{"compound": "product complex of the gas-phase protolysis RhCp(CO)2 + HBr → RhBr(CO)2 + CpH", "system": "singlet state", "method": "ωB97X-D3(BJ)", "ΔS(298 K, 1 bar) relative to separated reactants [J/(mol K)]": -139.9, "Hirshfeld charge of the first reactant fragment [e]": 0.27}
{"compound": "intermediate of the gas-phase reaction RuCp2 + Si(NH2)(OSiH3)3 → Ru(NH2)Cp + Si(OSiH3)3(cyclo[CHCHCHCHCH])", "system": "singlet, with both the old and the new bonds; second reactant: a molecular model of an amino group on oxide; surface modeled: silicon oxynitride", "method": "ωB97X-D3(BJ)", "ΔS(298 K, 1 bar) relative to separated reactants [J/(mol K)]": -227.1, "Hirshfeld charge of the first reactant fragment [e]": 0.35}